Calculated properties

Formula; Space group; System; Theory; Remark; Defect formation enthalpy ΔHf [eV]
tetragonal Ga3 La2 Rh4 Zn1; P-4m2; neutral Ga vacancy (5-fold site), 30-site supercell, all Δμ = 0 relative to the elemental phases; r²SCAN; -; 2.53
orthorhombic La2 Pd1 Si3; Fmmm; neutral Pd vacancy, 24-site supercell, all Δμ = 0 relative to the elemental phases; r2SCAN+SOC; doubtful: it includes the strain energy of another functional's geometry; 2.29
tetragonal Br3 Nb1 O1; P-42_1m; neutral Nb vacancy, 40-site supercell, all Δμ = 0 relative to the elemental phases; rVV10; -; 8.68
orthorhombic Al2 As1 Ga2 P3; Cmm2; neutral P-on-As antisite defect, 32-site supercell, all Δμ = 0 relative to the elemental phases; HSE; doubtful: it includes the strain energy of another functional's geometry; -0.21
rhombohedral ordered GaP0.875As0.125; R3; neutral P vacancy (site 1 of 3), 32-site supercell, all Δμ = 0 relative to the elemental phases; PET-OMat-S+D3(BJ) (machine-learned potential); -; 2.40
tetragonal Ba2 Mg1 Pd4 Sb3; P-4m2; neutral Sb-on-Pd antisite defect (site 1 of 3), 40-site supercell, all Δμ = 0 relative to the elemental phases; vdW-DF2; doubtful: it includes the strain energy of another functional's geometry; 2.35
monoclinic Se4 Ta1; C2/c; neutral Se-on-Ta antisite defect, supercell of 30 atoms, under selenium-rich conditions; PET-OMat-S (machine-learned potential); -; 2.37
tetragonal Ba2 Fe1 O6 Ta1; P4/mmm; neutral O vacancy (next to 2 Fe), 30-site supercell, all Δμ = 0 relative to the elemental phases; GGA-PBEsol; not the ground state; 3.63